At the r2SCAN level, monoclinic Sr4Ni3C5(001) [C2/m] (NM calculation) shows a surface energy per unit area of 0.81 J/m². At the r2SCAN level, orthorhombic ZrCoSi(112) [Pnma] shows a surface energy per unit area of 2.20 J/m². At the r2SCAN level, the (110) surface of V2RuB2 [P4/mbm] shows a surface energy per unit area of 3.27 J/m². At the r2SCAN level, orthorhombic TiB(301) [Pnma] shows a surface energy per unit area of 3.27 J/m². According to r2SCAN, Cu3Au-type Mn3Ge(221) has a surface energy per unit area of 1.49 J/m². At the r2SCAN+rVV10 level, orthorhombic CsDyCdSe3(010) [Cmcm] shows a surface energy per unit area of 0.32 J/m². At the r2SCAN level, the (001) surface of Zr2CoGe2 [C2/m] shows a surface energy per unit area of 1.78 J/m². At the r2SCAN level, tetragonal ZrNi4As2(110) [P42/mnm] shows a surface energy per unit area of 1.63 J/m².